Simulation summary

When substitutional arsenic on the selenium site (site 1 of 4) in TaZr2TiSe8 in C2/m (1 of 16 replaced) is calculated with r2SCAN, the density of states within about 0.4 eV of the Fermi level is 0.314 states/eV per atom.

We ran r2SCAN on substitutional tungsten on the molybdenum site (next to 3 Co, 6 Mo and 3 Ru) in CoRu5Mo in P3m1 (dopant: W, 16.7%) and found that its density of states within about 0.4 eV of the Fermi level is 0.928 states/eV per atom, its spin polarisation near the Fermi level is -4.94 % and its largest spin moment on one atom is 1.774 μB.

When substitutional magnesium on the niobium site in 1T-NbS2 (dopant: Mg, 25%) is calculated with HSE03, the density of states within about 0.4 eV of the Fermi level is 0.257 states/eV per atom.

When substitutional molybdenum on the iron site (site 1 of 4) in Fe13Ge3 in Pm-3m (1 of 26 replaced) is calculated with PBEsol, the density of states within about 0.4 eV of the Fermi level is 0.931 states/eV per atom, the spin polarisation near the Fermi level is 8.26 %, the net spin moment of the cell is 43.54 μB and the largest spin moment on one atom is 2.531 μB.

When a neutral interstitial hydrogen atom in Ga3Zn4CuLa2 in P-4m2 (periodic cell with 30 atoms) is calculated with r2SCAN+SOC, the density of states within about 0.4 eV of the Fermi level is 0.369 states/eV per atom.

When a neutral In vacancy in Zr6RuIn in R-3 (32-atom cell) is calculated with HSE06, the density of states within about 0.4 eV of the Fermi level is 0.750 states/eV per atom.

We ran HSE06 on Ni5As in C2/m and found that its density of states within about 0.4 eV of the Fermi level is 0.655 states/eV per atom.

When TaRu3Ni3Al5 in P4mm is calculated with r2SCAN, the density of states within about 0.4 eV of the Fermi level is 0.491 states/eV per atom.